Computed values

formula, space group, system, functional, remark, electron effective mass m* [m0]
Al3PAsSb, Cm, -, DFT (PBE), -, 0.33
Zr4CoIr3Sb4, P-43m, -, DFT (PBEsol), -, 2.02
GeSi9, R3m, -, DFT (PBE), "doubtful: the k-points may have missed a band edge, or a crossing of bands", 0.28
ScTaO4 (scandium orthotantalate), P-4m2, -, LDA (VWN), doubtful, 0.64
Sc5InN6, Cmmm, -, AM05, doubtful: the gap is so narrow that the bands may be inverted, 0.25
ordered Mo0.5W0.5S2, P-6m2, "biaxially strained by +1.6% in the (0001) plane, cell otherwise fixed", rev-vdW-DF2, -, 0.65
cubic zirconium(IV) oxide, Fm-3m, -, DFT (PBEsol), -, 0.76
TiSiO4 (titanium orthosilicate), I41md, biaxially strained by -0.75% in the (100) plane, DFT (PBEsol), -, 1.83
LaGd3S6, P3m1, -, RPBE+U, -, 0.57
ordered Sc0.5In0.5N, R-3m, -, DFT (PBEsol), -, 0.69
InGaSSe, P3m1, biaxially strained by +1.5% in the (0001) plane, DFT (LDA), doubtful: the gap is so narrow that the bands may be inverted, 0.07
Ga2InN3, R3, under uniaxial strain of +1.6% in the [0001] direction, DFT (PBEsol), -, 0.09
ordered K0.5Na0.5I, R-3m, -, RPBE, -, 0.34
CdZnSiO4, Pmma, -, DFT (PBE), -, 0.23
Cu2InAlS4, P-3m1, -, DFT (PBE), -, 0.35
WMoS2Se2, Pm, biaxially strained by +3% in the (001) plane, DFT (r2SCAN), doubtful, 0.53